Calculated properties

Hf5ZnB8 in R-3m, substrate: AlN(0001); r2SCAN meta-GGA; strain at the best simple match to AlN(0001) 1.0 %; strain at the best match to AlN(0001) that keeps its symmetry 1.0 %; strain at the best simple match to AlN(0001) that keeps its symmetry 1.0 %; smallest cell that fits AlN(0001) within 2% 8 Å²